DFT results

orthorhombic Sc3Ag2RhGe3 (space group Amm2) by DFT-r2SCAN (remark: doubtful: the cell and its end members may not have kept one structure) → E_mix (ref. ScRhGe and ScAgGe, both P-62m) 28.89 meV atom⁻¹